First-principles data

an adlayer of Al(CH3) on Al-terminated θ-CuAl2(001), 1.46 nm² cell / r2SCAN+rVV10//rev-vdW-DF2 (remark: not checked against measurements) / E<sub>form</sub> per adsorbate (mean, 0.7 nm⁻², reference states Al(s), CH<sub>4</sub>(g), H<sub>2</sub>(g)) 0.44 eV / E<sub>form</sub> per adsorbate (mean, 9.6 nm⁻², reference states Al(s), CH<sub>4</sub>(g), H<sub>2</sub>(g)) 0.40 eV
the aqueous cleavage of the Si-Ge bond of SiH(GeH3)(OH)-GeH3 (a cluster model of SiGe) by F⁻, 3 further explicit waters, etchant at 1 mol/L, associative path / ωB97M-V/C-PCM//B3LYP-D4 (remark: this method missed its lab check) / Gibbs energy ΔG of the post-reactive complex relative to the reactants at infinite separation (25 °C) -52.0 kJ mol⁻¹
non-crystalline InGaZnO<sub>4</sub> formed by cooling at 270 kelvin per picosecond, Ga atom (neighbours O at 1.82, 1.83, 1.87 and 1.89 Å; nearest metal In at 3.01 Å; 2.6 Å from the defect) at interstitial H (charge +1; as a hydroxyl; nearest metals Zn at 2.4 Å, Zn at 2.5 Å, Zn at 2.6 Å, Ga at 2.6 Å and In at 2.6 Å) / LAK on r2SCAN geometries (remark: such values missed their lab check; a learned potential made the glass) / gallium-71 quadrupolar coupling C_Q -18.3 MHz / quadrupolar asymmetry parameter η<sub>Q</sub> 0.78
amorphous oxide with a metal composition of In:Ga:Zn = 3:1:1, O atom (bonded to 3 In and 1 Zn; 3.01 Å from the defect) at an O vacancy holding two H (charge 0; as two H on metals; the missing O was bonded to 3 In and 1 Ga; nearest metals Ga at 1.8 Å, In at 2.3 Å, In at 2.7 Å, In at 2.7 Å and In at 3.4 Å) / HSE06 on r2SCAN geometries (remark: such values missed their lab check; a learned potential made the glass; the sign means little, as η is near 1) / nuclear quadrupole coupling constant C_Q of ¹⁷O -3.18 MHz
O vacancy close to the interface between Al<sub>2</sub>O<sub>3</sub> and 4H-SiC(0001), 4H-SiC(000-1)/a-Al<sub>2</sub>O<sub>3</sub>, C face, interface 2, 3.1 Å into a-Al<sub>2</sub>O<sub>3</sub>, site coordinated by 3 Al / HISS (remark: one site in one model; shallow levels aren't counted; a nearby site is lower; a lower state of another sort isn't counted; a lower structure may be missing) / stable charge state q at E<sub>F</sub> = E<sub>V</sub> (4H-SiC) 2 e / equilibrium defect charge with E<sub>F</sub> aligned to the bottom of the conduction band of 4H-SiC 0.00 e
gaseous ethoxytrimethylsilane (SiMe3(OEt)), C atom (bonded to 2 H, O and C), isolated molecular species / HSE06 ΔSCF on r2SCAN+rVV10 geometries / C 1s core ionization energy (vacuum-level reference, calibrated using one measured peak) 292.06 eV / C 1s binding energy shift relative to C bonded to 4 H in gas-phase CH<sub>4</sub> 1.22 eV
CHCC_ads → CCC_ads + H_ads on silicon-terminated NbSi<sub>2</sub>(10-12) / RPBE//rev-vdW-DF2 (remark: the surface itself rearranges) / energy barrier for the surface reaction from the adsorbed initial state 1.24 eV
Y/F co-substituted polar orthorhombic ZrO<sub>2</sub>, Y at 3.12% of the cation sublattice and F at 1.56% of the anion sublattice, mechanically free, single Zr<sub>31</sub>YO<sub>63</sub>F SQS, monodomain, long axis as 1, polarization as 3, sign of P taken from the fluorite reference / DFT (r2SCAN) (remark: not checked against measurements) / piezoelectric charge constant d33 -1.8 pm/V / piezoelectric charge constant d31 -3.7 pm/V / piezoelectric charge constant d32 -2.9 pm/V / piezoelectric charge constant d15 -3.7 pm/V / piezoelectric charge constant d24 8.5 pm/V / substrate-clamped piezoelectric response d33,f along c -3.82 pm/V